{"compound": "rutile tin(IV) oxide", "system": "Re at the Sn position, total magnetization (μB): 0 for q = +3, 1 for q = +2", "method": "DD-r2SCAN + one-dimensional multiphonon theory with HSE06 coupling", "remark": "the repulsion is overstated; such values missed their lab check badly, and real capture can be far faster", "hole capture cross-section σp at room temperature via direct multiphonon emission, defect charge q = +2 before capture [cm²]": 4e-23}
{"compound": "Mo", "space_group": "Im-3m", "system": "ordered alloy with Hf on 1 of 16 Mo sites, neutral Mo15Hf cell of symmetry Pm-3m", "method": "DFT (r2SCAN)", "remark": "good to about 1 Å³", "volume change per Hf atom relative to the pure host [Å³]": 4.2}
{"compound": "α-cristobalite SiO2(101), 4.9 Si-H nm⁻²", "system": "surface Si atom (bonded to 3 O, and to O of the adsorbate; 0.5 Å below the adsorbate-free surface's top heavy atom) beside reacted acetic acid (turned into C2H5O2 (with H from the slab, on Si)), adsorption density 0.61 nm⁻²", "method": "HSE06 ΔSCF on r2SCAN+rVV10 geometries", "remark": "its lab check passed, but had no case like this; other products may be lower", "Si 2p3/2 BE (vs. E_vac of the adsorbate-free surface, one-point calibration to experiment) [eV]": 108.17, "silicon 2p3/2 core-electron binding energy shift (ΔCEBE) from the same level in the substrate [eV]": -0.18}
{"compound": "amorphous indium zinc oxide (1:3 In:Zn) with one O replaced by F", "system": "averaged over sites, EF = CBM, ½F2 and ½O2 references", "method": "HSE06 (relaxed in HSE06)", "remark": "a learned potential made the glass; not checked against measurements; some sites trap no further electrons", "defect formation energy, q = +1 [eV]": -1.19}
{"compound": "cubic yttrium sesquioxide", "system": "native O interstitial, total magnetization (μB): 1 for q = +1, 0 for q = 0", "method": "hybrid DFT (HSE06)", "remark": "the host also self-traps holes; such energies were too low in their lab check", "vertical photoionization energy for hole emission from charge state +1 [eV]": 2.41}
{"compound": "tantalum heminitride (Ta2N)", "space_group": "P-3m1", "system": "free-standing 0.47 nm thick (01-11) film, slab of 6 atomic planes cleaved to leave Ta 0.18 Å above the underlying N plane on each face, conduction along [11-2-3] at 300 K", "method": "PBEsol + non-self-consistent spin-orbit coupling on rescaled r2SCAN geometries", "remark": "not checked against measurements; very sensitive to the Fermi level", "ballistic conductance per unit width at E − EF = -0.2 eV [G₀/nm]": 2.18, "ballistic conductance per unit width at E − EF = -0.1 eV [G₀/nm]": 2.44, "ballistic conductance per unit width at E − EF = +0.1 eV [G₀/nm]": 5.42, "ballistic conductance per unit width at E − EF = +0.2 eV [G₀/nm]": 5.98}
{"compound": "isolated Zr adatom at the B-type step (triangular microfacet) on Ru(0001)", "method": "DFT (PBEsol)", "remark": "the same calculation in r2SCAN+rVV10 missed its lab check on metal adatoms", "step-foot adsorption energy, E_ads = E(slab+atom) − E(slab) − E(atom) [eV]": -8.348}
{"compound": "gaseous OsC8F6HN2O3 in the saturated vapor over solid Os2(C5HF6N2)2(CO)6 (C5HF6N2 has SMILES FC(F)(F)c1cc(C(F)(F)F)[n-]n1)", "system": "molecular solid crystallizing in P-421m, primitive cell containing 2 formula units", "method": "PBE0-D4//rev-vdW-DF2", "remark": "the same calculation in rev-vdW-DF2 missed its lab check on differences between like compounds; melting and decomposition are ignored; this method overstates metal-organics' vapor pressures, on average over tenfold", "amount fraction at the temperature at which the equilibrium vapour pressure is 1 Torr": 1.8e-26}
{"compound": "fluorinated (-111) surface of monoclinic HfO2 with 18.3 fluorine atoms per square nanometer", "system": "recoil ejection of O from the surface, O sitting 2.94 Å below the top atom, 4-fold coordinated to substrate Hf, kicked straight out along the normal, lateral cell area 1.31 nm², 0 K", "method": "RPBE on r2SCAN geometries", "remark": "not checked against measurements", "rigid dissociation energy for loss of neutral O (no atoms relaxed) [eV]": 8.66}
{"compound": "the aqueous equilibrium [Hf(OH)2(H2O)6]²⁺ + C2H6O2 ⇌ [Hf(C2H5O2)(OH)(H2O)6]²⁺ + H2O", "system": "ligand, in any protonation state: ethylene glycol", "method": "PBE0-D3(BJ)/SMD//B3LYP-D4 with no outer waters", "remark": "not checked against measurements, and ωB97M-V/SMD's mean absolute error on binding constants is 9.3 log units", "base-10 logarithm of the equilibrium constant at 25 °C": 0.7}
{"compound": "transition state of the gas-phase ligand exchange Sn(N(CH3)2)4 + Zn(C2H5)2 → Sn(N(CH3)2)3(C2H5) + Zn(N(CH3)2)(C2H5)", "system": "S = 0 pathway", "method": "ωB97X-D3(BJ)", "length of the breaking Sn–N bond [angstrom]": 2.12, "Sn-N Mayer bond order (breaking bond)": 0.59, "length of the breaking Zn–C bond [angstrom]": 2.18, "Zn-C Mayer bond order (breaking bond)": 0.53, "incipient Sn–C bond distance [angstrom]": 2.66, "Sn–C Mayer bond order (forming bond)": 0.48}
{"compound": "osmium monosilicide (OsSi)", "space_group": "Pm-3m", "system": "free-standing 3.95 nm thick (110) film, 19-atomic-layer film with current flowing along [001] at 300 K", "method": "PBEsol + non-self-consistent spin-orbit coupling on rescaled r2SCAN geometries", "remark": "not checked against measurements", "ballistic electrical conductance per unit transverse length [G₀/nm]": 19.8, "G_ballistic/A [×10¹⁵ S/m²]": 0.388, "area-normalized ballistic conductance relative to bulk": 1.09, "conductivity relative to bulk at the same constant relaxation time": 0.752}
{"compound": "amorphous In-Ga-Zn oxide (In:Ga:Zn = 1:1:2)", "system": "O atom (neighbours Ga at 1.87 Å (which has 4 O), Zn at 2.06 Å (5 O), In at 2.08 Å (5 O), Zn at 2.31 Å (5 O)), defect-free, quenched sample 8, 1 eV broadening, energy scale calibrated to ZnO's measured peak", "method": "r2SCAN with half a core hole", "remark": "not checked against measurements; a learned potential made the glass", "cross section at the 1st of 4 maxima in the O K-edge NEXAFS spectrum [Mb]": 0.89, "O K-edge absorption cross section at the 2nd of 4 peaks [Mb]": 1.14, "maximum cross-section of the 3rd of 4 peaks in the O K-edge absorption spectrum [Mb]": 0.70, "oxygen K-edge X-ray absorption cross section at peak 4 of 4 [Mb]": 0.43}
{"compound": "wurtzite gallium mononitride", "space_group": "P63mc", "system": "F interstitial complexed with Ca at the Ga position, ground-state structure at each charge state q", "method": "hybrid DFT (HSE06)", "remark": "not checked against measurements", "V_rel (q = -1, EF = VBM) [Å³]": 18.0, "relaxation volume in charge state -1 with the Fermi level at the conduction band minimum [Å³]": 11.9, "strain derivative of the defect formation energy, dE_f/dε, for biaxial tension in the (001) plane, q = -1, EF at the VBM [meV/%]": -354, "dE_f/dε for uniaxial stress ∥ [100] (ε > 0 in tension, q = -1, EF = E_VBM, min. over orientations) [meV/%]": -135, "upper limit over orientations of the formation energy vs. tensile strain slope, uniaxial stress along [100], charge -1, Fermi energy at the valence band edge [meV/%]": -108}
{"compound": "Rh(acac)3 adsorbed on Rh(211) precovered with 1.1 acac per nm²", "system": "1.78 nm² cell, acac: acetylacetonate", "method": "RPBE//rev-vdW-DF2", "remark": "the same calculation in rev-vdW-DF2 missed its lab check on clean surfaces", "adsorbate binding energy (negative = attractive) [eV]": 0.76, "ΔΔE_ads vs. clean surface (positive = weaker binding) [eV]": 0.73}
{"compound": "B diffusion within the Σ5 symmetric tilt grain boundary with (310) boundary plane and [001] tilt axis in fcc Cu", "method": "RPBE", "remark": "the same calculation in r2SCAN missed its lab check", "activation energy for diffusion along [001] (including any defect formation energy) [eV]": 0.96, "activation energy for diffusion along [1-30] (including any defect formation energy) [eV]": 1.28, "activation energy difference relative to bulk diffusion, along the easiest direction [eV]": 0.08, "Qgb − Qv + E_seg (minimum over directions, E_seg < 0 for segregation) [eV]": -1.22}
{"compound": "α-Ga2O3", "space_group": "R-3c", "system": "La on Ga's site, neutral, La relaxed off the site", "method": "HSE06 (partly with r2SCAN force constants) + T-matrix", "remark": "not checked against measurements; the change in the bonds probably reaches beyond the atoms calculated", "lowest phonon scattering resonance frequency (sharp or broad) from phase-shift analysis [THz]": 2.7}
{"compound": "monoclinic ZrO2", "space_group": "P21/c", "system": "Os on Zr's site, charge -1, spin 1/2, about C1 symmetry, nucleus: O with 3 Zr at 2.09 to 2.15 Å, 2.74 Å from the atom with the most spin", "method": "r2SCAN on HSE06 geometries", "remark": "in a test radical the isotropic part was over 25% off the all-electron value", "isotropic part of the ¹⁷O hyperfine tensor [MHz]": -32.6, "electron–nuclear dipolar coupling constant T for ¹⁷O (A∥ = A_iso + 2T) [MHz]": -6.51}
{"compound": "bare (0001)-oriented slab of hexagonal La2O3", "system": "F atom (bonded to 3 La of the surface) of reacted F2 (split into 2 × F (on La)), adsorption density 0.83 nm⁻²", "method": "HSE06 ΔSCF on r2SCAN+rVV10 geometries", "remark": "its lab check passed, but had no case like this; other products may be lower; a little less sure, as it converged slowly", "F 1s BE (vs. E_vac of the adsorbate-free surface, one-point calibration to experiment) [eV]": 688.03}
{"compound": "the reaction SiHN(CH3)2* → SiN(CH3)2* + H* on Sc/Si-terminated ScSi(010) (axes c < a < b)", "method": "rev-vdW-DF2", "silicon-hydrogen distance in the activated complex (bond being broken) [angstrom]": 2.38, "modulus of the imaginary harmonic frequency of the transition structure on a rigid slab [cm-1]": 88, "net charge on the adsorbate at the saddle point (Bader partitioning) [e]": -1.20, "change in forward activation energy on including zero-point energy [eV]": -0.09}
{"compound": "Si–Si backbond rupture by NH2O⁻ in an aqueous medium at a Si(100) site modeled as SiHF-Si on an edge of a Si10 cage with H termination", "system": "1 M etchant, 3 more waters treated explicitly, associative channel", "method": "ωB97M-V/C-PCM//B3LYP-D4", "remark": "this method missed its lab check; the change with temperature is unreliable; another path, with a much lower barrier, may be taken instead", "log10 of the Eyring rate constant per bond (s⁻¹) at 80 °C and 1 M etchant": 5.0}
{"compound": "interstitial Y in amorphous AlN", "system": "charge state +1, averaged over cells", "method": "PBEsol on r2SCAN geometries", "remark": "not checked against measurements; a learned potential made the glass; a lower path may be missing", "barrier to diffuse 10 Å from its lowest-energy site [eV]": 4.22}
{"compound": "Ru/o-Hf0.5Zr0.5O2/Ru stack in short circuit ((111)-oriented Pca2_1 film, (0001)-oriented metal)", "system": "6 cation planes thick, ordered alloy, hcp Ru strained to fit the film, abrupt single-domain model, polarization counted from cubic fluorite, with Al in place of the metal of the electrode's first plane at its top interface, polarized away from the top interface, at the interface that the polarization points toward", "method": "r2SCAN+rVV10", "remark": "not checked against measurements", "interface distance d from the film's terminal cations to the electrode's first atomic layer [angstrom]": 2.77, "buckling of the first electrode layer [angstrom]": 0.16, "σ_Bader (electrode half next to the interface) [e/nm²]": -0.95, "⟨q_Bader⟩ of the film's outermost O atoms [e]": -1.27, "Δz_max of the film's O beyond its outermost cations [angstrom]": 0.77}
{"compound": "atomic helium (one atom) on freestanding 1L 1H-WSe2 with one vacancy in the top Se sublayer", "method": "HSE06-D3(BJ) on r2SCAN+rVV10 geometries", "remark": "r2SCAN+rVV10 missed its lab check on the few such cases measured; partly strain, at r2SCAN+rVV10's lattice constant", "potential energy at the permeation saddle point relative to infinite gas–sheet separation [eV]": 5.13, "permeation barrier measured from the upper-side physisorbed state [eV]": 5.16}
{"compound": "zinc-blende GaP", "space_group": "F-43m", "system": "Hf on Ga's site, net spin 1 μB at charge 0 and 2 μB at charge -1", "method": "hybrid DFT (HSE06)", "remark": "such energies were too low in their lab check", "vertical PL energy, conduction band electron captured by the defect at q = 0 [eV]": 0.07, "vertical electron photoionization energy of the defect in charge state -1 [eV]": 0.21, "Eem^vert (h⁺ capture, initial q = -1) [eV]": 2.05, "vertical photoionization energy for hole emission from charge state 0 [eV]": 2.18}
{"compound": "bare TiSi2 (001) substrate (C54 phase)", "system": "surface Ti atom (bonded to 8 Si, and to N of the adsorbate; 0.1 Å below the adsorbate-free surface's top heavy atom) beside intact adsorbed NH, adsorption density 0.64 nm⁻²", "method": "RPBE ΔSCF on r2SCAN+rVV10 geometries", "remark": "its lab check passed, but had no case like this; the thin slab distorts; the surface is metastable, as it has a lower form", "titanium 2p3/2 core-electron binding energy shift (ΔCEBE) from the same level in the substrate [eV]": 0.43}
{"compound": "gaseous GeH3(OH)", "system": "name: hydroxygermane", "method": "binary-encounter-Bethe (BEB) theory on G0W0 levels//ωB97X-D3(BJ)", "remark": "not checked against measurements", "electron-impact TICS at 100 eV [Å²]": 6.26, "electron-impact TICS at 200 eV [Å²]": 4.96, "electron-impact TICS at 500 eV [Å²]": 2.90, "electron-impact TICS at 1000 eV [Å²]": 1.75}
{"compound": "B4 zinc monoxide", "system": "Ru at the Zn position, total magnetization (μB): 5 for q = +1, 4 for q = 0", "method": "HSE06 + one-dimensional multiphonon theory", "remark": "such values missed their lab check badly, and real capture can be far faster", "hole capture cross-section σp at room temperature via direct multiphonon emission, defect charge q = 0 before capture [cm²]": 3.9e-23, "hole capture cross-section σp at 150 K via direct multiphonon emission, defect charge q = 0 before capture [cm²]": 2.3e-24, "hole capture cross-section σp at 450 K via direct multiphonon emission, defect charge q = 0 before capture [cm²]": 4.9e-22, "hole trapping coefficient at room temperature via direct multiphonon emission, trap charge state 0 prior to capture [cm³/s]": 3.5e-16, "activation energy of the hole capture cross section near 300 K for charge state 0 [eV]": 0.15}
{"compound": "HfO2 + 3.12 at.% Si + 3.12 at.% Sn (cation basis), orthorhombic Pbca, antipolar", "system": "0 GPa, Hf30SiSnO64 quasirandom supercell, single configuration", "method": "DFT (r2SCAN)", "remark": "not checked against measurements", "shortest pseudocubic lattice parameter [angstrom]": 4.996, "intermediate-length cell edge in the pseudocubic setting [angstrom]": 5.061, "longest pseudocubic lattice parameter [angstrom]": 5.210}
{"compound": "amorphous Al2O3 between TaN(001) electrodes", "system": "model's 31 Al atoms bonded to four O in the amorphous Al2O3 in a stack", "method": "PBEsol on r2SCAN geometries", "remark": "atoms' shifts narrowly missed their lab check; one small model of the interface; the stack has a lower, rebuilt form; the shift's zero is unsure by a few tenths of an eV; the frozen core made Al's shifts 12% off in test molecules", "mean Al 2p binding energy shift in the initial-state approximation, relative to the average binding energy in amorphous Al2O3 at 3–5.5 Å from the metal [eV]": -0.04, "minimum Al 2p initial-state CLS with respect to the average line position 3–5.5 Å from the metal in a-Al2O3 [eV]": -0.75, "highest aluminum 2p core-level binding-energy shift (initial state) from the average over the amorphous Al2O3 region 3 to 5.5 Å from the metal [eV]": 0.54}
{"compound": "a single Pt adatom on W(110) under 3% of biaxial compression", "method": "DFT (PBEsol)", "remark": "not checked against measurements", "activation energy for adatom hopping along the easiest direction [eV]": 0.663}
{"compound": "dysprosium sesquioxide (Dy2O3)", "space_group": "Ia-3", "system": "Ru at the Dy position, site 8a, first coordination shell 6 × O, average site–O distance 2.28 Å", "method": "DFT (r2SCAN)", "r_min(Ru–O), charge state q = +3 [angstrom]": 1.96, "magnitude of the Ru displacement from its lattice site for defect charge +3 [angstrom]": 0.00, "r_min(Ru–O), charge state q = -1 [angstrom]": 2.25, "magnitude of the Ru displacement from its lattice site for defect charge -1 [angstrom]": 0.00, "r_min(Ru–O), charge state q = -3 [angstrom]": 2.16, "magnitude of the Ru displacement from its lattice site for defect charge -3 [angstrom]": 1.13}